First-principles data

When TiNb3S8 (#164) is calculated with HSE06+D3(BJ) (remark: doubtful: it includes the strain energy of another functional's geometry), the formation energy per atom is -1.28 eV atom⁻¹.